formula, system, functional, result
CrPI, atomically thin sheet, rev-vdW-DF2, density of states within about 0.2 eV of the Fermi level 0.646 states/eV per atom; spin polarisation near the Fermi level 99.18 %; largest spin moment on one atom 2.298 μB
TiS2, "sheet, two layers, turned 180°, S over S", PBE+D3(BJ), density of states within about 0.2 eV of the Fermi level 0.142 states/eV per atom; binding energy of the two layers 0.343 J/m²